First-principles data

We ran PET-OMat-S (machine-learned potential) on GaRuV (I4mm, no. 107) and found that its bulk modulus is 187 GPa.
When GaSc3 (Pm-3m, no. 221) is calculated with HSE, the heat of formation is -0.31 eV per atom.
When the (110) face of PdTiZr (P4/mmm, no. 123) (9.0 Å film) is calculated with r²SCAN, the average nearest-neighbor distance ⟨d_NN⟩ is 2.715 Å, the extent of the slab's atomic coordinates along the surface normal is 6.837 Å and the smallest interatomic separation is 2.623 Å.
We ran DFT-LDA on Se substituting for Cl (next to 2 Cd) in K2CdCl4 (C2/m) (1 in 16) and found that its total spin moment per cell is 1 μ_B and its maximum local spin moment is 0.736 μ_B.
We ran HSEsol on SnPd4Ba2Sb3 (C222, no. 21) and found that its mean density of states in a window of roughly ±0.4 eV centred on E_F is 0.415 states/eV per atom.
We ran r²SCAN on a (010) film of BeHg4Te5 (about 9 Å thick (on the ordered crystal's own axes), with S for the outermost Te) and found that its VBM depth below vacuum is 5.52 eV.
We ran PBEsol+D3(BJ) on the (101) surface of Ga2Sn2Bi (I4/mmm) (11.2 Å film) and found that its mean density of states in a window of roughly ±0.2 eV centred on E_F is 0.457 states/eV per atom.
We ran r2SCAN+D3(BJ) on a sheet of TiBi (P4/nmm) (3 layers) and found that its mean density of states in a window of roughly ±0.2 eV centred on E_F is 0.692 states/eV per atom.